Calculated properties

shorted capacitor of wurtzite Al0.67Sc0.33N (0001) on Mo(110) and under Ti-ended TiN(111), 8 cation planes thick, ordered alloy with zigzag chains of the rarer cation, bcc Mo and rock-salt TiN strained to fit the film, abrupt single-domain model, polarized toward the top interface, at the interface that the polarization points toward / r²SCAN+rVV10 (remark: not checked against measurements; the top electrode is strained by up to 5.6%) / areal number density of film Sc to electrode Ti contacts 25.3 per nm² / minimum distance between Sc in the film and Ti in the electrode 2.78 Å / average Sc(film)–Ti(electrode) contact distance 3.68 Å / areal number density of film Al to electrode Ti contacts 21.7 per nm² / minimum distance between Al in the film and Ti in the electrode 3.00 Å / average Al(film)–Ti(electrode) contact distance 3.02 Å
short-circuited TiN(111)/Al0.67Sc0.33N(0001)/TiN(111) capacitor with a wurtzite film and Ti-terminated electrodes, 8 cation planes thick, ordered alloy with zigzag chains of the rarer cation, rock-salt TiN strained to fit the film, abrupt single-domain model, with 1/3 H added for each outermost cation at its top interface, polarized toward the top interface, at the interface that the polarization points away from / r²SCAN+rVV10 (remark: not checked against measurements; the electrode is strained by up to 5.6%) / areal number density of film Sc to electrode Ti contacts 14.5 per nm² / minimum distance between Sc in the film and Ti in the electrode 2.69 Å / average Sc(film)–Ti(electrode) contact distance 3.18 Å